surface-hydroxylated m-ZrO2(-111) (4.5 OH_br/nm²), Br atom (in Br3Zr; bonded to Zr, and to Zr of the surface) of the adsorbed product of the step O-H* + ZrBr4 → O-ZrBr3* + HBr, coverage 0.75 per nm² by r2SCAN ΔSCF on r2SCAN+rVV10 geometries (remark: its lab check passed, but had no case like this; the product may have lower forms) => Br 3d5/2 core-level binding energy (CLBE, from the surface's pre-adsorption vacuum level, aligned to one measured peak) 73.10 eV